Calculated properties

We ran DFT (PBEsol) on NbBiLi2Se6 [P4/m, No. 83] and found that its average volume per atom is 25.3 A^3/atom.

When Sr2ZnWO6 [Fm-3m] (at 2 GPa) is calculated with DFT (PBEsol) (remark: doubtful), the directionally averaged hole effective mass (harmonic mean) is 0.698 m_e.

We ran DFT (PBE) on Mn2Sc3Sb3 [P63/mcm, No. 193] and found that its largest local spin magnetic moment μ_spin is 3.310 Bohr magnetons.

We ran DFT (PBEsol) on NiAgAsCl [R3m, No. 160] (-0.75% biaxial strain in the (0001) plane) and found that its lattice parameter a is 3.239 Å, its c lattice constant is 22.67 Å, its volumetric mass density is 6.697 g/cm3, its average distance from each atom to its closest neighbor is 2.389 Å, its d_min(Ni–first shell) is 2.303 Å and its maximum first-shell bond length around nickel is 2.487 Å.

We ran DFT (PBEsol) on rutile tin(IV) oxide [P42/mnm, No. 136] (+3.6% shear strain between [001] and [100]) and found that its average distance from each atom to its closest neighbor is 2.059 Å, its d_min(Sn–first shell) is 2.059 Å and its maximum first-shell bond length around tin is 2.087 Å.

When FeS [P4/nmm] (+0.8% biaxial strain in the (001) plane) is calculated with PBE+D3(BJ), the D(E) averaged from about 0.2 eV below to about 0.2 eV above E_F is 0.534 states/eV per atom, the mean Fermi velocity ⟨v_F⟩ is 3.015 10⁵ m/s, the strain energy is 1.153 meV atom⁻¹ and the average of the two in-plane principal stresses (tension taken as positive) is 1.841 GPa.

When Ge3Si5 [Amm2, No. 38] (-0.8% uniaxial strain along [010]) is calculated with DFT (LDA), the lowest zone-center optical phonon frequency (negative if imaginary) is 75.80 cm-1.

When Mg2Ag2CO [R3m, No. 160] is calculated with MACE-MPA-0 (machine-learned potential), the ΔH_f is -0.09 eV atom⁻¹.

We ran optB88-vdW on Ti8Si5Ge3 [C2/m, No. 12] and found that its theoretical band gap E_g is 0.00 eV.

We ran DFT (PBEsol) on VMnAl2B2 [Amm2] (-1% biaxial strain in the (001) plane) and found that its net spin moment is 0.10 μB/atom.

We ran DFT (PBE) on Zr3Ge3N8 [Imm2, No. 44] and found that its average volume per atom is 12.5 A^3/atom.

We ran DFT (PBE) on AlRhLi2 [F-43m, No. 216] and found that its D(E) averaged from about 0.2 eV below to about 0.2 eV above E_F is 0.328 states/eV per atom and its mean Fermi velocity ⟨v_F⟩ is 7.889 10⁵ m/s.

When Al2PAs [P-4m2, No. 115] (+1.2% biaxial strain in the (001) plane) is calculated with DFT (PBE), the lowest zone-center optical phonon frequency (negative if imaginary) is 122.7 cm-1 and the average high-frequency dielectric constant is 8.894.

When HfZrO4 (hafnium zirconate) [Pmmn, No. 59] is calculated with PET-MAD-S 1.6 (machine-learned potential), the average volume per atom is 11.2 A^3/atom.

We ran DFT (PBEsol) on Pb2FeBiO6 [Fm-3m] (at 7.5 GPa) (remark: not the ground state) and found that its average volume per atom is 12.8 A^3/atom.

When Al2CoLa [Cmmm, No. 65] is calculated with PET-OMat-S (machine-learned potential), the isotropic shear modulus μ (Hill approximation) is 23.70 GPa and the Young's modulus (Voigt–Reuss–Hill average) is 63.28 GPa.

When ZnMgO2 [Pmn21, No. 31] is calculated with SCAN, the m_e* is 0.29 m_e.

When Ag2Ru [Fm-3m, No. 225] is calculated with PET-OMat-S (machine-learned potential), the lowest zone-center optical phonon frequency (negative if imaginary) is 122.9 cm-1.

When MoHfO5 [Pm, No. 6] is calculated with DFT (PBE) (remark: without LO-TO splitting), the ω_max(Γ) is 846 cm-1.

We ran HSE06@PBE on GaIn2P3 [Imm2, No. 44] (-1.6% uniaxial strain along [001]) and found that its theoretical minimum direct energy gap is 1.585 eV.

We ran WC on TaPb2LaO6 [P4/mmm, No. 123] and found that its ΔH_f is -2.12 eV atom⁻¹.

We ran DFT (PBEsol) on PbAg2GeTe4 [Ama2, No. 40] (-1.6% biaxial strain in the (001) plane) (remark: doubtful: the gap is so narrow that the bands may be inverted) and found that its directionally averaged hole effective mass (harmonic mean) is 0.158 m_e.

When Ga3Sr [Pm-3m, No. 221] is calculated with MS2 (remark: doubtful: it includes the strain energy of another functional's geometry), the ΔH_f is -0.16 eV atom⁻¹.

When Co8Ta3Ti [P3m1, No. 156] (+0.75% uniaxial strain along [0001]) is calculated with DFT (PBE), the theoretical band gap E_g is 0.00 eV.